Q: What does RPBE on r2SCAN geometries give for amorphous Cu₅₀Ta₅₀ with one Ta atom replaced by Bi (average over sites) (remark: not checked against measurements; a learned potential made the glass; some hops end in hardly any well; only 2 sites gave a value; sites were chosen for an easy hop of the host's atom)?
A: The barrier to jump into a neighbouring Ta vacancy is 0.19 eV.

Q: What does RPBE on r2SCAN geometries give for amorphous Cu₅₀Ta₅₀ with one Ta atom replaced by Li (average over sites) (remark: not checked against measurements; a learned potential made the glass; some hops end in hardly any well; only 1 site gave a value; sites were chosen for an easy hop of the host's atom)?
A: The barrier to jump into a neighbouring Ta vacancy is 0.08 eV.

Task: estimate the r2SCAN meta-GGA result for amorphous Ta₇₅Si₂₅ with one Ta atom replaced by Zn (average over sites) (remark: not checked against measurements; a learned potential made the glass; some hops end in hardly any well; sites were chosen for an easy hop of the host's atom).
Answer: barrier to jump into a neighbouring Ta vacancy 0.30 eV and activation energy of the vacancy hop relative to that of Ta itself (difference in barriers minus vacancy binding) -0.33 eV

Q: What does RPBE on r2SCAN geometries give for substitutional vanadium on an tantalum site in a-Ru₃₇Ta₃₇N₂₆ (average over sites) (remark: not checked against measurements; a learned potential made the glass; only 2 sites gave a value; sites were chosen for an easy hop of the host's atom)?
A: The barrier to jump into a neighbouring Ta vacancy is 1.20 eV.

Q: What does PBEsol on r2SCAN geometries give for Pd on Ta's site in amorphous TaC (mean over sites) (remark: not checked against measurements; a learned potential made the glass; some hops end in hardly any well; sites were chosen for an easy hop of the host's atom)?
A: The barrier to jump into a neighbouring Ta vacancy is 0.82 eV.

Task: estimate the r2SCAN meta-GGA result for B on Ta's site in amorphous Ta50N32O18 (mean over sites) (remark: not checked against measurements; a learned potential made the glass; only 2 sites gave a value; sites were chosen for an easy hop of the host's atom).
Answer: barrier to jump into a neighbouring Ta vacancy 1.39 eV